r²SCAN-D4//ωB97X-D3(BJ) gives H⁻ formation via the gas-phase ion-pair process CH + e → H⁻ + C⁺ + e (remark: not checked against measurements) a thermochemical threshold at 0 K of 14.32 eV.

rev-vdW-DF2 gives the reaction Co(iPr-amd)2* + O* → Co(CH3CH(CH2)NC(CH3)NCH(CH3)CH3)(iPr-amd)* + OH* on Co(0001) (iPr-amd: N,N'-diisopropylacetamidinate) (remark: the barrier may be far too high, as the path may not begin at the reactant's lowest pose) a r(C···H) of the scissile bond in the transition structure of 1.42 Å, a TS H···O distance (bond formation) of 1.20 Å, a magnitude of the imaginary frequency at the transition state in the rigid-slab approximation of 1296 cm-1, a Bader charge on the adsorbate in the transition state (net) of -1.60 e and a ZPE correction to E_a,fwd of -0.15 eV.

harmonic transition-state theory on RPBE//rev-vdW-DF2 gives the reaction of MoI* with H* forming Mo* and HI* on Mo(111) a log10 of the forward reaction rate per site in s⁻¹ at unit coverages and 200 °C of -13.1, a log10 of the forward reaction rate per site in s⁻¹ at unit coverages and 300 °C of -8.5, a log10 of the forward reaction rate per site in s⁻¹ at unit coverages and 400 °C of -5.3 and a log₁₀(k_−1/s⁻¹), reverse step, per site with θ = 1 for each reacting adsorbate, T = 300 °C of 11.5.

LAK on r²SCAN geometries gives an H on metal at an O vacancy holding one H (charge +1) in a-InGaZnO (In:Ga:Zn = 1:2:1) (remark: such values missed their lab check, which had only other elements; a learned potential made the glass; some sites include a lasting rearrangement of the glass) a mean magnitude of the ²H quadrupolar coupling constant C_Q over 12 sites of 0.070 MHz, a minimum magnitude of the ²H quadrupolar coupling constant C_Q over 12 sites of 0.045 MHz, a ²H C_Q magnitude (max. of 12 sites) of 0.092 MHz and a variability (1 SD) in the magnitude of the ²H QCC (C_Q) across 12 sites of 0.015 MHz.

DFT (r2SCAN) gives W segregant at the coincidence interface between Cu(111) and β-Si3N4(0001) (most stable interstitial configuration, interfacial area of 0.50 nm² per solute, 9:1 surface-cell matching, rotated 0°, strains of -0.3% and -0.3% applied to Si3N4) (remark: not checked against measurements; an idealized interface, with no sites tried inside the Si3N4) a segregation energy ΔE_seg from a bulk Cu substitutional site (negative if bound) of 1.21 eV.

rev-vdW-DF2 gives HCl* → Cl* + H* on CO-precovered Ir(111) (5.8 CO/nm²) (in-plane cell area 1.03 nm²) (remark: not checked against measurements) a reaction energy with each species adsorbed separately of -0.94 eV.

DFT (PBEsol) predicts that randomly placed interstitial C atoms in cubic Al3Sc in Pm-3m, #221 (2.9 defects per 100 lattice sites) has a r.m.s. atomic displacement √⟨u²⟩ relative to the lattice sites of 0.05 Å, a largest principal strain against the perfect crystal at equal volume (in any cell, uncertain by up to 2 points) of 0.5 %, an average interstitial–Al coordination number of 4 and an average interstitial–Sc coordination number of 2.

RPBE on rescaled rev-vdW-DF2 geometries gives C diffusion into the Si-terminated NiSi2(111) surface (2.0 C/nm², most stable site at depth ≤ 2.58 Å → most stable site at 2.58–5.16 Å depth) (remark: not checked against measurements) an overall activation energy (no ZPE) of 0.91 eV.